First-principles data

formula; space group; theory; result
Rb3(OH)3·2H2O; P1; r2SCAN+rVV10; total magnetic moment per atom 0.00 μB/atom
EuRh4BH2; Cmmm; r²SCAN; "maximum atomic magnetic moment μ_max 6.45 μ_B; magnetic polarization J 0.62 T; magnitude of the spin polarisation P at the Fermi energy 43 %"